Calculated properties

Q: What does r²SCAN give for Al3CrHf2 in P63/mmc, No. 194?
A: The reflectance at a wavelength of 450 nm is 49 %, the reflectance at a wavelength of 550 nm is 52 %, the reflectance at a wavelength of 633 nm is 57 % and the reflectance at a wavelength of 650 nm is 57 %.

Q: What does r²SCAN give for AuGa2Sc in P4/mmm, No. 123?
A: The reflectance at a wavelength of 450 nm is 64 %, the reflectance at a wavelength of 550 nm is 59 %, the reflectance at a wavelength of 633 nm is 57 % and the reflectance at a wavelength of 650 nm is 57 %.

Task: estimate the r2SCAN+rVV10 result for PbSn3Se4 in Cmmm.
Answer: reflectance at a wavelength of 450 nm 63 %, reflectance at a wavelength of 550 nm 62 %, reflectance at a wavelength of 633 nm 59 % and reflectance at a wavelength of 650 nm 58 %

Q: What does r²SCAN give for C3NO3Sc8 in R-3m, No. 166?
A: The reflectance at a wavelength of 450 nm is 34 %, the reflectance at a wavelength of 550 nm is 31 %, the reflectance at a wavelength of 633 nm is 28 % and the reflectance at a wavelength of 650 nm is 27 %.